Simulation summary

Pd at the Rh Σ11 (113) symmetric tilt GB with [1-10] tilt axis (fcc), solute swapped for a Rh atom 2.3 Å from the plane of the boundary, one per 0.84 nm² of boundary area / r²SCAN (remark: this method missed its lab check) / impurity segregation energy with respect to the substitutional position in bulk Rh (negative = attractive) -0.02 eV